Computed values

Crystal, Space group, Case, Method, Remark, Result
β-copper(II) diphosphate, -, -0.5% (100) biaxial strain, DFT-PBEsol, not the ground state, density of states N(E) averaged over approximately EF ± 0.4 eV 0.178 states/eV per atom; spin polarization near EF -18.48 %; maximum local spin moment 0.602 Bohr magnetons; E_strain 0.447 meV/atom; mean in-plane stress σ∥ (positive = tensile) -0.933 GPa
ScInN2, R-3m, "+3% uniaxial strain along [0001], other dimensions held", DFT-PBE, without LO-TO splitting, highest-frequency Γ mode without LO–TO splitting 542 cm⁻¹